First-principles data

When Ta4AlW5 [No. 123] ((001) plane strained biaxially by +1%) is calculated with r2SCAN, the strain perpendicular to the (001) plane is -0.842 %.
When Mg2SeTe [No. 122] ((001) plane strained biaxially by -2.4%) is calculated with r2SCAN, the strain perpendicular to the (001) plane is 3.103 %.
When BaGeAs2O8 [C2/m] (-1% biaxial strain in the (001) plane) is calculated with r2SCAN, the strain perpendicular to the (001) plane is 0.541 %.
We ran r2SCAN on Au2In2BiSb [No. 115] ((001) plane strained biaxially by +1%) and found that its strain perpendicular to the (001) plane is -1.165 %.
When Hf4RhZn [P4/mmm] (+1% biaxial strain in the (001) plane) is calculated with r2SCAN, the strain perpendicular to the (001) plane is -1.147 %.
When dizirconium silicide (Zr2Si) [No. 140] ((001) plane strained biaxially by -1.6%) is calculated with r2SCAN, the strain perpendicular to the (001) plane is 1.015 %.
We ran r2SCAN+D3(BJ) on TaF4 [I4/mmm] (-1% biaxial strain in the (001) plane) and found that its strain perpendicular to the (001) plane is -0.153 %.
We ran r2SCAN on BaTeSe2 [No. 99] ((001) plane strained biaxially by +1%) and found that its strain perpendicular to the (001) plane is -0.356 %.
We ran r2SCAN on Mg2Y6Ga3Si [No. 107] ((001) plane strained biaxially by -2.4%) and found that its strain perpendicular to the (001) plane is 3.636 %.
We ran r2SCAN on YFe2Ga2C [No. 123] ((001) plane strained biaxially by +1.5%) and found that its strain perpendicular to the (001) plane is -0.979 %.
When GaAl2BN4 [No. 121] ((001) plane strained biaxially by -2%) is calculated with r2SCAN, the strain perpendicular to the (001) plane is 1.865 %.
We ran r2SCAN on Al5As2Sb3 [No. 119] ((001) plane strained biaxially by -2%) and found that its strain perpendicular to the (001) plane is 1.875 %.
We ran r2SCAN on YSc2InN4 [No. 99] ((001) plane strained biaxially by +2.25%) and found that its strain perpendicular to the (001) plane is -1.556 %.
We ran r2SCAN on LaFe2C2 [No. 139] ((001) plane strained biaxially by +4.5%) and found that its strain perpendicular to the (001) plane is -4.351 %.
When BeMgCd2Te4 [No. 111] ((001) plane strained biaxially by -0.8%) is calculated with r2SCAN, the strain perpendicular to the (001) plane is 0.990 %.
When V4CrFe [No. 123] ((001) plane strained biaxially by -1%) is calculated with r2SCAN, the strain perpendicular to the (001) plane is 0.800 %.